Calculated properties

gaseous SiBr2I2, name: dibromodiiodosilane; binary-encounter-Bethe (BEB) theory on G0W0 levels//ωB97X-D3(BJ) (remark: not checked against measurements); Maxwell-averaged electron ionisation rate coefficient ⟨σv⟩ at T_e = 2 eV: 8.8e-16 m³/s; Maxwell-averaged electron ionisation rate coefficient ⟨σv⟩ at T_e = 3 eV: 6.9e-15 m³/s; Maxwell-averaged electron ionisation rate coefficient ⟨σv⟩ at T_e = 5 eV: 4.2e-14 m³/s; Maxwell-averaged electron ionisation rate coefficient ⟨σv⟩ at T_e = 10 eV: 1.9e-13 m³/s
gaseous ScCl2I, name: dichloroiodoscandium; binary-encounter-Bethe (BEB) theory on G0W0 levels//ωB97X-D3(BJ) (remark: not checked against measurements); Maxwell-averaged electron ionisation rate coefficient ⟨σv⟩ at T_e = 2 eV: 5e-16 m³/s; Maxwell-averaged electron ionisation rate coefficient ⟨σv⟩ at T_e = 3 eV: 4.2e-15 m³/s; Maxwell-averaged electron ionisation rate coefficient ⟨σv⟩ at T_e = 5 eV: 2.6e-14 m³/s; Maxwell-averaged electron ionisation rate coefficient ⟨σv⟩ at T_e = 10 eV: 1.3e-13 m³/s